Computed values

An O atom (bonded to 2 In and 2 Ga; 3.61 Å from the defect) at an O vacancy (charge 0; the missing O was bonded to 2 In and 2 Ga; nearest metals In at 1.8 Å, Ga at 1.8 Å, In at 2.1 Å, Ga at 2.3 Å and Ga at 3.7 Å) in a-InGaO (In:Ga = 2:1) was studied in r2SCAN meta-GGA (remark: such values missed their lab check; a learned potential made the glass; the sign means little, as η is near 1), where its ¹⁷O QCC (C_Q) equals 3.81 MHz and its EFG tensor asymmetry equals 0.98.